Calculated properties

- D-type Er2S3: r2SCAN meta-GGA elastic tensor component C44 42.7 GPa, elastic tensor component C55 38.1 GPa, elastic tensor component C66 26.2 GPa, elastic tensor component C15 -0.5 GPa, elastic tensor component C25 -0.5 GPa, elastic tensor component C35 1.6 GPa